Calculated properties

Compound & System & Functional & Remark & Result \\
\hline
As-on-Ga substitution close to the HfO$_{2}$/GaAs(110) heterointerface & 4.9 Å deep in GaAs at the lower interface 2, GaAs(110)/HfO$_{2}$, 4 As neighbours & HSE06 & one site in one model; this method missed its lab check & defect transition level above the valence band of GaAs for charge +1 → 0, without lattice relaxation after the transition 0.82 eV; lattice relaxation energy following the vertical +1 → 0 transition 0.18 eV; defect transition level above the valence band of GaAs for charge 0 → +1, without lattice relaxation after the transition 0.46 eV; lattice relaxation energy following the vertical 0 → +1 transition 0.18 eV; mass-weighted distortion ΔQ (+1/0) 2.7 amu^½ Å \\
As vacancy near the interface of pseudomorphic In$_{0.5}$Ga$_{0.5}$P on GaAs(001) & 7.7 Å inside the GaAs layer from interface no. 1, 4-fold Ga coordination & HSE06 & one site in one model; a metastable level; this method missed its lab check & defect transition level above the valence band of GaAs for charge +1 → 0, without lattice relaxation after the transition 1.16 eV; lattice relaxation energy following the vertical +1 → 0 transition 0.41 eV; defect transition level above the valence band of GaAs for charge 0 → +1, without lattice relaxation after the transition 0.37 eV; lattice relaxation energy following the vertical 0 → +1 transition 0.39 eV; mass-weighted distortion ΔQ (+1/0) 6.2 amu^½ Å \\
a Ga vacancy near the interface of Al2O3 on Ga-terminated GaAs(001) & 0.1 Å into the GaAs from interface 1, the upper cation-terminated (001) face of GaAs against Al2O3, at a site bonded to 2 As + 3 O & HSE06 & one site in one model; a metastable level; includes a wider rearrangement of the stack; not converged with the cell's size; this method missed its lab check; includes rebonding & defect transition level above the valence band of GaAs for charge 0 → -1, without lattice relaxation after the transition 0.82 eV; lattice relaxation energy following the vertical 0 → -1 transition 0.81 eV; mass-weighted distortion ΔQ (0/-1) 31.2 amu^½ Å \\